Calculated properties

SrPdTeO6 (P312) was studied in G0W0 with spin-orbit coupling, where its calculated energy gap equals 3.65 eV.

SmZnPO (R-3m) was studied in DFT-r2SCAN, where its enthalpy of formation equals -2.07 eV per atom.

Ba2NiZn (Amm2) was studied in r²SCAN+rVV10, where its average volume per atom equals 32.6 Å³ per atom.

Within r²SCAN, with independent particles, LaNiTeO6 (C2) (gap: own, wavelength: 365, period: 100, width: 30, height: 150) is found to have a real part of the film's complex refractive index at 365 nm of 2.29 and an imaginary refractive index k of the film at 365 nm of 0.38.

BaTi2O5 (C2) was studied in r²SCAN, on the structure from r²SCAN+rVV10, of the electrons alone, at long wavelengths, where its index of refraction computed with r²SCAN equals 2.219 and its r2SCAN birefringence equals 0.067.

ScAsTe (P4/nmm) was studied in DFT-r2SCAN, where its enthalpy of formation equals -1.08 eV per atom.

Within the bands' velocities (r²SCAN, with PBEsol's spin-orbit correction), Sc5GeTe4 (I4/m) is found to have an unscreened plasma frequency ω_p from the r²SCAN functional of 3.32 eV.

Within DFT-HSE06, Zn4Ta2O9 (P-3c1) is found to have a net magnetization of 0.00 μB/atom.